Simulation summary

AlH2Cp adsorbed on Al/Ir-terminated IrAl(110) by optB88-vdW//rev-vdW-DF2 (remark: the same calculation in rev-vdW-DF2 missed its lab check; a bond is so stretched that an adsorbate may be little more than its pieces) => formation energy (against AlH2Cp(g)) -3.70 eV, formation energy (against Al(s), CH4(g) and H2(g)) 2.70 eV
a-InGaZnO4 (cooling rate 3 K/ps), In atom (with a share of the trapped electrons; neighbours O at 2.09, 2.22, 2.32 and 2.33 Å; nearest metal Zn at 2.49 Å; 3.37 Å from the defect) at interstitial H (charge -1; as a hydroxyl; nearest metals Ga at 2.3 Å, Zn at 2.5 Å, Zn at 2.6 Å, In at 3.0 Å and Zn at 3.1 Å) by LAK on r2SCAN geometries (remark: such values missed their lab check, which had only other elements; a learned potential made the glass; it may ionize in a larger cell; metals trap two of the electrons, and in HSE06 such forms are almost never as stable as charge +1) => quadrupole coupling C_Q of ¹¹⁵In -505 MHz, field-gradient asymmetry η 0.46
F/Si(100)-(2×1) (1 ML, one F per dimer atom), surface Si atom (bonded to F and 2 Si, and to N of the adsorbate; 1.3 Å below the adsorbate-free surface's top heavy atom) beside intact adsorbed SiMe3(NMe2), coverage 0.85 per nm² by r2SCAN ΔSCF on r2SCAN+rVV10 geometries (remark: its lab check passed, but had no case like this) => core-level Si 2p3/2 binding energy (from the vacuum level of the adsorbate-free surface, calibrated to one measured line) 107.01 eV, core-level Si 2p3/2 binding-energy shift (relative to the substrate's own line) 1.46 eV, initial-state part of the Si 2p3/2 shift (relative to the substrate's own line) 1.16 eV, final-state (screening) part of the Si 2p3/2 shift (relative to the substrate's own line) 0.30 eV
MgCu2-type BaPd2, r2SCAN structure by r2SCAN+SOC + Boltzmann transport with a constant mean free path (remark: not checked against measurements) => transverse orbital magnetoresistance Δρ/ρ (averaged over three axes, with field times mean free path at 100 T nm) 2.4 %, transverse orbital magnetoresistance Δρ/ρ (averaged over three axes, with field times mean free path at 1000 T nm) 120 %, longitudinal orbital magnetoresistance Δρ/ρ (averaged over three axes, with field times mean free path at 100 T nm) 0.42 %, longitudinal orbital magnetoresistance Δρ/ρ (averaged over three axes, with field times mean free path at 1000 T nm) 6.4 %
pristine Ru(0001), reaction RuO4 → RuO3* + O* at a full inhibitor layer of acetic acid (bound by AcOH → C2H3O2* + ½ H2; 7.6 per nm²), less one molecule per cell,, 1.57 nm² cell, gas at 10 Pa by transition-state theory on optB88-vdW//r2SCAN+rVV10 (remark: not checked against measurements; with estimated vibrations) => log10 of the reverse rate constant in s⁻¹ (250 °C) 9.5
wurtzite AlN with Si on 6.25% of the cation sites and compensating vacancies on 2.08% of the cation sites, stress-free, one quasi-random Al44Si3N48 cell, single domain by r2SCAN+rVV10 (remark: this method missed its lab check) => piezoelectric constant d33 5.2 pm/V, piezoelectric constant d31 -2.1 pm/V, piezoelectric constant d15 -2.7 pm/V, piezoelectric constant d33,f of a clamped film (along c) 4.04 pm/V
clean molybdenum (110) surface, ordered monolayer of the phosphonic acid C6H7O3P (R-PO(OH)2 → RPO3* + H2, R = phenyl), 3.58 molecules per nm², 1 per cell by rev-vdW-DF2 (remark: not checked against measurements) => reaction energy per molecule (from the uncoated surface and the gas, negative if favourable) -3.65 eV, reaction energy per area (from the uncoated surface and the gas, negative if favourable) -13.0 eV/nm², work function of the uncoated surface 4.84 eV
low-cristobalite SiO2 (101) facet terminated by single silanols at 4.9/nm², C atom (in C9H24N3Zr; bonded to 3 H and C; one of 3 alike) of the adsorbed product of the step O-H* + Zr(NEtMe)4 → O-Zr(NEtMe)3* + HNEtMe, coverage 0.61 per nm² by r2SCAN on r2SCAN+rVV10 geometries (remark: the product may have lower forms) => Bader charge of C (ground state) 0.03 e, Bader charge of C (with the core hole, counting its charge) -1.13 e, adsorbate's gain of Bader electrons with the core hole (which overstates the charge transfer) 0.08, range of the initial-state C 1s shifts over the like atoms (highest less lowest) 0.23 eV